First-principles data

Compound & System & Functional & Remark & Result \\
\hline
Si$_3$H$_8$* → SiH$_3$SiH$_2$SiH$_2$* + H* step on Si-terminated NiSi$_2$(111) at a PF$_3$ precoverage of 1.7 nm⁻² & slab cell with a surface area of 1.15 nm² & harmonic transition-state theory on optB88-vdW//rev-vdW-DF2 & the same calculation in rev-vdW-DF2 missed its lab check on clean surfaces' barriers; an adsorbed state may be short-lived; only an estimate, as no saddle converged & common logarithm of the rate constant of the back reaction in s⁻¹ per site, at 300 °C and unit coverages -0.1 \\
the reaction Si2H6* + Cl* → SiH3SiH2* + HCl* on Co/Si-terminated CoSi(100) precovered with 8.5 Cl per nm² & 1.17 nm² cell & harmonic transition-state theory on r2SCAN+rVV10//rev-vdW-DF2 & the same calculation in rev-vdW-DF2 missed its lab check on clean surfaces' barriers; the surface itself rearranges; the layer rearranges into a higher form than its reference, and a lower one may exist; the slab's lower magnetic state isn't used & common logarithm of the rate constant of the back reaction in s⁻¹ per site, at 300 °C and unit coverages -0.6 \\
Si$_3$H$_8$(ads) → SiH$_3$SiH$_2$(ads) + SiH$_3$(ads) on Si-terminated MoSi$_2$(112) (tetragonal phase) precovered with 14.5×10¹⁴ F atoms/cm² & slab cell with a surface area of 1.24 nm² & harmonic transition-state theory on optB88-vdW//rev-vdW-DF2 & the same calculation in rev-vdW-DF2 missed its lab check on clean surfaces' barriers; the surface itself rearranges; the layer rearranges into a higher form than its reference, and a lower one may exist; an adsorbed state may be short-lived; the layer has a lower arrangement that the search missed; counts from the reactant's rearranged layer; may include a further rebuilding of the surface; no saddle, and the path may rise further & common logarithm of the rate constant of the back reaction in s⁻¹ per site, at 300 °C and unit coverages -1.1 \\
reaction Ir(C2H4)2(Cp)* → Ir(cyclo[CCHCHCHCH])(C2H4)2* + H* on Ir(100) & - & harmonic transition-state theory on RPBE//rev-vdW-DF2 & an adsorbate's ring lies on the surface, and has nearly left its metal & common logarithm of the rate constant of the back reaction in s⁻¹ per site, at 300 °C and unit coverages -15.6 \\
Co(CH$_2$CHCH$_2$)(CO)$_2$* → Co(CO)$_2$* + CH$_2$CHCH$_2$* on Al/Co-terminated CoAl(110) & - & harmonic transition-state theory on RPBE//rev-vdW-DF2 & a ligand is bound by another atom than usual; no saddle was found on the path & common logarithm of the rate constant of the back reaction in s⁻¹ per site, at 300 °C and unit coverages 3.8 \\
dissociation of adsorbed SiH$_3$Cl into SiH$_3$* and Cl* on Ni-terminated δ-Ni$_2$Si(100) (lattice parameters b < a < c) bearing 13.4 Si atoms per nm² & slab cell with a surface area of 1.05 nm² & harmonic transition-state theory on r2SCAN+rVV10//rev-vdW-DF2 & the same calculation in rev-vdW-DF2 missed its lab check on clean surfaces' barriers; the surface itself rearranges & common logarithm of the rate constant of the back reaction in s⁻¹ per site, at 300 °C and unit coverages -8.5 \\
reaction Pt(CH3)3(Cp)* + O* → Pt(CH2)(CH3)2(Cp)* + OH* on Pt(111) & - & harmonic transition-state theory on rev-vdW-DF2 & this method missed its lab check on barriers; an adsorbate's ring lies on the surface, and has nearly left its metal & common logarithm of the rate constant of the back reaction in s⁻¹ per site, at 300 °C and unit coverages -10.6 \\
Si$_3$H$_8$* → SiH$_3$SiH$_2$* + SiH$_3$* over NiSi(111) terminated by Ni and Si, PF$_3$ precoverage 2.6 nm⁻² & slab cell with a surface area of 1.16 nm² & harmonic transition-state theory on RPBE//rev-vdW-DF2 & the layer rearranges into a higher form than its reference, and a lower one may exist; a lower path, on which other bonds change too, may exist & common logarithm of the rate constant of the back reaction in s⁻¹ per site, at 300 °C and unit coverages -9.9; log10 of the reactive sticking coefficient at 300 °C, neglecting site blocking by the layer -25.6 \\
dissociation of adsorbed MoHF$_5$ into adsorbed MoF$_5$ and H on Mo(110) & - & harmonic transition-state theory on r2SCAN+rVV10//rev-vdW-DF2 & the same calculation in rev-vdW-DF2 missed its lab check on barriers; the saddle is mainly another motion than the bond's breaking & common logarithm of the rate constant of the back reaction in s⁻¹ per site, at 300 °C and unit coverages 0.3 \\
SiH$_3$Cl* → SiH$_2$Cl* + H* step on Si-terminated NbSi$_2$(10$\bar{1}$2) at a N(CH$_3$)$_2$ precoverage of 3.9 nm⁻² & slab cell with a surface area of 1.53 nm² & harmonic transition-state theory on r2SCAN+rVV10//rev-vdW-DF2 & the same calculation in rev-vdW-DF2 missed its lab check on clean surfaces' barriers; the layer rearranges into a higher form than its reference, and a lower one may exist & common logarithm of the rate constant of the back reaction in s⁻¹ per site, at 300 °C and unit coverages 3.4 \\
reaction Co(EtCp)2* + O* → Co(cyclo[C(CHCH3)CHCHCHCH])(EtCp)* + OH* on Co(0001) & - & harmonic transition-state theory on optB88-vdW//rev-vdW-DF2 & the same calculation in rev-vdW-DF2 missed its lab check on barriers; an adsorbate's ring lies on the surface, and has nearly left its metal; no saddle, and the path may rise further & common logarithm of the rate constant of the back reaction in s⁻¹ per site, at 300 °C and unit coverages 0.2 \\
O$_3$* → O$_2$* + O* step on the (211) facet of Rh precovered with 1.7 hfac per nm² & 1.78 nm² cell, hfac: hexafluoroacetylacetonate & harmonic transition-state theory on r2SCAN+rVV10//rev-vdW-DF2 & the same calculation in rev-vdW-DF2 missed its lab check on clean surfaces' barriers; the layer has a lower arrangement that the search missed; the search may have missed a lower arrangement of the layer; the slab's lower magnetic state isn't used & common logarithm of the rate constant of the back reaction in s⁻¹ per site, at 300 °C and unit coverages -11.0; log10 of the reactive sticking coefficient at 300 °C, neglecting site blocking by the layer 0.0 \\
reaction RuCp2* + H* → Ru(Cp)* + CpH* on Ru(10-15) & - & harmonic transition-state theory on optB88-vdW//rev-vdW-DF2 & the same calculation in rev-vdW-DF2 missed its lab check on barriers; an adsorbate's ring lies on the surface, and has nearly left its metal; only an estimate, as no saddle converged & common logarithm of the rate constant of the back reaction in s⁻¹ per site, at 300 °C and unit coverages -8.2 \\
the reaction AlBrCl3* → AlBrCl2* + Cl* on Al-terminated D023-ZrAl3(110) & - & harmonic transition-state theory on optB88-vdW//rev-vdW-DF2 & the same calculation in rev-vdW-DF2 missed its lab check on barriers; only an estimate, as no saddle converged; a reactant or product has no intact minimum & common logarithm of the rate constant of the back reaction in s⁻¹ per site, at 300 °C and unit coverages 8.5 \\
the reaction RuH(PF3)2* → RuH(PF3)* + PF3* on Al/Ru-terminated RuAl(110) & - & harmonic transition-state theory on RPBE//rev-vdW-DF2 & a ligand is bound by another atom than usual & common logarithm of the rate constant of the back reaction in s⁻¹ per site, at 300 °C and unit coverages 4.0 \\
the reaction AlCpI2* → AlCpI* + I* on Al/Cu-terminated θ-CuAl2(101) & - & harmonic transition-state theory on optB88-vdW//rev-vdW-DF2 & the same calculation in rev-vdW-DF2 missed its lab check on barriers; a lower minimum than the products' lies just after the saddle & common logarithm of the rate constant of the back reaction in s⁻¹ per site, at 300 °C and unit coverages 13.0 \\